{"compound": "AlB₂ (aluminum diboride)", "space_group": "P6/mmm", "system": "+1% uniaxial strain parallel to [0001]", "method": "HISS", "D(E) averaged from about 0.2 eV below to about 0.2 eV above EF [states/eV per atom]": 0.105, "strain-induced change in total energy [meV atom⁻¹]": 1.198, "axial stress under uniaxial loading (tensile positive) [GPa]": 4.004}